Simulation summary

Formula & Symmetry & Case & Theory & Result \\
\hline
Au3CuIn2 & - & (110) film, about 8 Å thick, with Sn for the outermost In & r2SCAN+SOC & work function 4.53 eV \\
GeSi$_{3}$O$_{8}$ & Cmmm, orthorhombic & neutral Si vacancy defect (Vac$_{\mathrm{Si}}$) (site 1 of 2), 24-atom cell, chemical potentials of the pure elements & SevenNet-l3i5 (machine-learned potential) & defect formation energy 14.35 eV \\